First-principles data

F-decorated O vacancy near the interface of amorphous Al2O3 on amorphous In3GaZn2O8, 1.3 Å into the a-In3GaZn2O8 from interface 1 | HISS (remark: one site in one model; shallow levels aren't counted) | equilibrium charge state over the entire bandgap of amorphous In3GaZn2O8 1 e
Si_In near the a-HfO2/a-In3GaZn2O8 interface, 3.3 Å into the a-In3GaZn2O8 from interface 1 | HISS (remark: one site in one model; shallow levels aren't counted) | equilibrium charge state over the entire bandgap of amorphous In3GaZn2O8 1 e